Simulation summary

[SevenNet-0 (machine-learned potential)] KReCl6 (Fm-3m, #225): bulk elastic modulus = 8 GPa
[PET-MAD-S 1.6 (machine-learned potential)] HfZrIn2N4 (Imma): bulk elastic modulus = 197 GPa
[PET-OMAD-S (machine-learned potential)] AlP3 (R-3m, #166): bulk elastic modulus = 73 GPa
[PBEsol] BiGaO3 (Pmc21): bulk elastic modulus = 101 GPa
[PBEsol] MnIrCoSi (Imm2): bulk elastic modulus = 255 GPa
[PET-MAD-S 1.6+D3(BJ) (machine-learned potential)] Li2TeI6 (R-3, #148): bulk elastic modulus = 14 GPa
[r2SCAN] W2NiIr3Co2 (Pm, #6): bulk elastic modulus = 335 GPa
[PBEsol] WMo6 (I4/mmm, #139): bulk elastic modulus = 286 GPa
[BEEF-vdW] Ag2TlInS4 (I-4, #82): bulk elastic modulus = 44 GPa
[PBEsol] NaBaHgBi (F-43m, #216): bulk elastic modulus = 28 GPa
[PET-OMat-S (machine-learned potential)] CaYPt4In2 (P-6m2, #187): bulk elastic modulus = 95 GPa
[PBEsol] LaGaSbBi (C2221, #20): bulk elastic modulus = 61 GPa
[PET-MAD-S 1.6 (machine-learned potential)] V3Pd6Cu2Ag (Cmmm, #65): bulk elastic modulus = 146 GPa
[PET-OMat-S (machine-learned potential)] La2Ir4InGa3 (P-4m2, #115): bulk elastic modulus = 125 GPa
[PET-MAD-S 1.6 (machine-learned potential)] YSc3Al2N6 (Pm): bulk elastic modulus = 142 GPa
[PET-MAD-S 1.6 (machine-learned potential)] CaPdPtGe2 (P4/nmm, #129): bulk elastic modulus = 92 GPa